{"compound": "Nb4N2SnS", "space_group": "P-6m2, hexagonal", "method": "HSE12+SOC", "density of electronic states g(E) within roughly 0.2 eV on either side of the Fermi level [states/eV per atom]": 0.514}
{"compound": "LaTi2Si2C", "space_group": "P4/mmm, tetragonal", "method": "LAK", "remark": "doubtful: it includes the strain energy of another functional's geometry", "ΔHf [eV per atom]": -0.79}